Computed values

BiNiPd2Te3 in No. 156 was studied in DFT-PBEsol, where its shear modulus G equals 26 GPa and its Young's modulus equals 70 GPa.

In4SbAs3 in No. 11 was studied in r2SCAN+rVV10, where its shear modulus G equals 21 GPa and its Young's modulus equals 51 GPa.

ErAuSn in No. 186 was studied in DFT-r2SCAN, where its shear modulus G equals 47 GPa and its Young's modulus equals 120 GPa.

YHf2Ta6N10 in No. 6 was studied in DFT-r2SCAN, where its shear modulus G equals 163 GPa and its Young's modulus equals 404 GPa.

Within DFT-r2SCAN, Er2Rh9B6 in P6/mmm is found to have a shear modulus G of 110 GPa and a Young's modulus of 283 GPa.

Within DFT-r2SCAN, AcThB4C2 in No. 166 is found to have a shear modulus G of 113 GPa and a Young's modulus of 271 GPa.

Within DFT-r2SCAN, Sc2Zr2GeS8 in No. 12 is found to have a shear modulus G of 34 GPa and a Young's modulus of 82 GPa.

Within DFT-r2SCAN, rhombohedral BiFeO3 in R3c is found to have a shear modulus G of 37 GPa and a Young's modulus of 99 GPa.

Within DFT-r2SCAN, HfZr7Si10Se2 in No. 38 is found to have a shear modulus G of 92 GPa and a Young's modulus of 223 GPa.

CsCl-type OsAl was studied in DFT-r2SCAN, where its shear modulus G equals 134 GPa and its Young's modulus equals 343 GPa.

Within DFT-r2SCAN, Zr2AgH3 in No. 164 is found to have a shear modulus G of 22 GPa and a Young's modulus of 62 GPa.

Within r2SCAN+rVV10, AgIn(CO3)2 in No. 176 is found to have a shear modulus G of 24 GPa and a Young's modulus of 67 GPa.